Simulation summary

Pm4N2S3 (C2/m, #12) by r2SCAN meta-GGA => energy of formation -2.14 eV per atom
cesium yttrium cadmium iodide (CsYCdI6) (P312, #149) by r²SCAN+rVV10 => energy of formation -1.32 eV per atom
Mg-Ni-Zn compound Mg4NiZn3 (P4/mmm, #123) by r2SCAN meta-GGA => energy of formation -0.09 eV per atom
zirconium nickel rhodium silicide (ZrNiRhSi2) (I-4m2, #119) by r2SCAN meta-GGA => energy of formation -0.92 eV per atom
FrSbF6 (R-3, #148) by r2SCAN meta-GGA => energy of formation -2.78 eV per atom
Li3CuFe2O6 (C2/m) by r²SCAN+U => energy of formation -1.70 eV per atom
Ac4Rh3 (C2/m) by r2SCAN meta-GGA => energy of formation -0.68 eV per atom
Eu2SBr2 (R-3m, #166) by r²SCAN+rVV10 => energy of formation -2.34 eV per atom
La-Nb-Al compound LaNb2Al4 (I4/mmm, #139) by r2SCAN meta-GGA => energy of formation -0.40 eV per atom
zirconium tantalum carbide (ZrTaC) (P3m1, #156) by r2SCAN meta-GGA => energy of formation -0.63 eV per atom
potassium silver uranium selenide (KAgUSe3) (Cmcm, #63) by r²SCAN+rVV10 => energy of formation -1.27 eV per atom
Y-Rh-Al compound YRhAl4 (Cmcm, #63) by r2SCAN meta-GGA => energy of formation -0.72 eV per atom
Ba4BiBr3 (Cmmm) by r²SCAN+rVV10 => energy of formation -1.79 eV per atom
(S8)3(AsBr3) (R3m, #160) by r²SCAN+rVV10 => energy of formation -0.07 eV per atom
Mn-Fe compound Mn2Fe (I4/mmm, #139) by r2SCAN meta-GGA => energy of formation 0.08 eV per atom
potassium calcium plutonium chloride (KCaPuCl6) (P-31c, #163) by r²SCAN+rVV10 => energy of formation -2.54 eV per atom